Computed values

formula & symmetry & case & theory & remark & result & expt. \\
\hline
CsCoSe2 & C2/m & - & DFT-r2SCAN & - & highest zone-centre vibration of the computed cell 264.3 cm⁻¹ & - \\
BaCaSeS & P1 & - & DFT-HSE06 & doubtful & mean electron mass 0.41 m_e & - \\
aluminum monophosphide & P42/mnm & +3% biaxial strain parallel to (100) & SG4 & doubtful & static permittivity 11.1 & unstrained AlP (F-43m): static permittivity = 9.8 (300 K) \\
MgAl2Se4 & I-42m & - & DFT (LDA) & doubtful & hole mass (harmonic mean over directions) 0.814 m_e & - \\
Mg2Zr3In3 & C222 & - & DFT-PBEsol & - & density of states within about 0.4 eV of the Fermi level 0.917 states/eV per atom; highest zone-centre vibration of the computed cell 278.8 cm⁻¹ & - \\
Zn4SeTe3 & Pmm2 & - & DFT-PBEsol & - & shear modulus (Hill average) 25.11 GPa; Young's modulus (Hill average) 65.11 GPa; Poisson's ratio (Hill average) 0.296; longitudinal speed of sound in a polycrystal 3.909 km/s; transverse speed of sound in a polycrystal 2.103 km/s & - \\
Sc3In2GaN6 & P3m1 & - & evGW@r2SCAN & - & computed band gap 2.34 eV & - \\
HfCr5Ga2 & P-4m2 & - & DFT-HSE06 & - & energy of formation 0.75 eV/atom & - \\
indium metal & I4/mmm & +2% strain along [001], no Poisson relaxation & DFT-r2SCAN & - & mean distance to the nearest neighbour 3.291 Å; shortest distance from In to its first shell of neighbours 3.291 Å; longest distance from In to its first shell of neighbours 3.392 Å & - \\
ZrTi2Pt3Si3 & P3m1 & +1% biaxial strain in the (0001) plane & DFT-r2SCAN & - & strain normal to the (0001) plane -0.764 % & - \\
Ba3LaO4 & C2/m & -4.5% biaxial strain in the (001) plane, other dimensions held & SevenNet-0 (machine-learned potential) & without LO-TO splitting & top optical phonon 354 cm-1 & - \\
Cu2B2SSe3 & C2 & - & optPBE-vdW & - & volume 16.8 Å³/atom & - \\
BiAsSeTe2 & P2/m & - & r2SCAN+D3(BJ) & - & volume 30.0 Å³/atom & - \\
indium monochloride & Cmcm & -0.75% biaxial strain parallel to (001) & DFT-r2SCAN & - & computed band gap 1.40 eV & - \\
MgHg2ZnSe4 & R3m & uniaxial strain ε = +2.4% along [0001] & GAM & - & volume 29.7 Å³/atom & - \\
CoNiGe2Si2 & R-3m & - & DFT-HSE06 & - & energy of formation -0.22 eV/atom & - \\
Ti2NiAu & P4mm & -1.2% biaxial strain in the (100) plane & DFT-r2SCAN & - & lowest optical phonon at the zone centre (negative if imaginary) 125.9 cm⁻¹ & - \\
Re2CoGa & F-43m & - & DFT-r2SCAN & - & computed band gap 0.00 eV & - \\
LiCd2AlSe4 & I-4 & at a pressure of 4 GPa & SevenNet-l3i5 (machine-learned potential) & - & volume 24.4 Å³/atom & - \\
WRu3Ge4 & R3 & - & DFT-r2SCAN & without LO-TO splitting & top optical phonon 294 cm-1 & - \\
Sr2CdI6 & P-31m & at 3 GPa & HSE06+BSE & - & refractive index at 589 nm with excitons 2.326 & - \\
TiNb4CN4 & P3m1 & - & DFT-HSE06 & - & density of states within about 0.2 eV of the Fermi level 0.378 states/eV per atom & - \\
NiCu & I41/amd & on the lattice of AuCu & DFT-PBEsol & - & net moment 0.21 μB/atom & - \\
LuScInF7 & Amm2 & - & DFT-PBEsol & - & mean electronic relative permittivity 2.855; long-wavelength refractive index (mean over directions) 1.690 & - \\